First-principles data

rhombohedral Lu-Fe compound Lu₂Fe₁₇ in No. 166; r²SCAN; net spin moment 2.26 μB per atom [experiment: Lu2Fe17 (phase not stated): saturation moment per atom = 1.83 μB (4.2 K)]
Sr2OsSbO6 in P21/c; r²SCAN; average volume per atom 13.9 Å^3/atom